{"formula": "film of ZrRh3(111) [Pm-3m] on Ta2O5(100) [C2/c]", "xc": "r2SCAN+rVV10", "shortest interatomic distance across the interface [Å]": 2.08, "interface dipole [eV]": -0.67}
{"formula": "Pd(111) on Na2O(111) (antifluorite structure)", "xc": "r2SCAN+rVV10 with HSE06 band edges", "Schottky barrier to the conduction band [eV]": 2.54}
{"formula": "film of Cr5B3(112) [I4/mcm] on Sb2Te(0001) [P-3m1]", "xc": "r2SCAN+rVV10", "ideal work of separation (W_sep) [J m⁻²]": 2.79, "shortest interatomic distance across the interface [Å]": 2.52, "contact potential V_c [eV]": 0.57}
{"formula": "ZnS(110) [F-43m]/Ga2AsP(100) [P-4m2] [zincblende (110)] heterostructure", "xc": "HSE06 hybrid DFT", "remark": "not checked against measurements", "valence band step from Ga2AsP to ZnS [eV]": -1.37, "conduction band step from Ga2AsP to ZnS [eV]": 0.27}
{"formula": "double-layer Mg(OH)2", "xc": "r2SCAN+rVV10", "remark": "this method failed a lab check: normal stiffness", "interlayer normal stiffness [GPa/nm]": 171.6}
{"formula": "double-layer Sb2Te2Se", "xc": "r2SCAN+rVV10", "interlayer normal stiffness [GPa/nm]": 36.8, "k_s [GPa/nm]": 15.7, "interlayer gap between outermost atomic planes [Å]": 3.119}
{"formula": "SrSi/H-terminated diamond(100) Schottky junction", "xc": "r2SCAN meta-GGA", "interfacial energy σ [J m⁻²]": 0.61}
{"formula": "ZrNi2Si2 on AlP(110)", "xc": "r2SCAN with HSE06 band edges", "remark": "this method failed its lab check", "Schottky barrier to the conduction band [eV]": 0.61, "Schottky barrier to the valence band [eV]": 1.65}
{"formula": "Pt(111) on BeAl2O4(100) (olivine structure)", "xc": "r2SCAN+rVV10", "remark": "this method failed a lab check: a work of adhesion's change between two substrates", "separation work [J m⁻²]": 1.52, "effective work of adhesion min(W_sep, 2γ_metal) [J m⁻²]": 1.52, "wetting angle [°]": 106}
{"formula": "RhIn/GaN(000-1) Schottky junction", "xc": "r2SCAN with HSE06 band edges", "remark": "this method failed its lab check", "Schottky barrier to the conduction band [eV]": 1.76, "Schottky barrier to the valence band [eV]": 1.39}
{"formula": "Al(001) contact on As-terminated GaAs(001) with Ga replaced by Zn at the interface", "case": "2D concentration of 1.56×10¹⁴ atoms per cm²", "xc": "r2SCAN meta-GGA", "remark": "an idealized interface; this method failed its lab check on Si and Ge", "n-SBH shift relative to the undoped interface [eV]": 0.44}
{"formula": "film of HfZrO4(110) [P-1] [baddeleyite (110)] on Te(10-10) [P3121]", "xc": "r2SCAN+rVV10", "ideal work of separation (W_sep) [J m⁻²]": 0.48, "shortest interatomic distance across the interface [Å]": 2.26, "interface dipole [eV]": -0.16}